formula; functional; remark; 0 K thermochemical threshold energy [eV]
Sn–H bond cleavage on electron attachment to gas-phase SnH giving H⁻ and neutral Sn; r2SCAN-D4//ωB97X-D3(BJ); "not checked against measurements; an atom's spin-orbit lowering may be too small"; 1.85